Simulation summary

Formula & Space group & Functional & Mean electron effective mass [m_e] \\
\hline
HfSi4C5 & P3m1 & GGA-PBE & 0.95 \\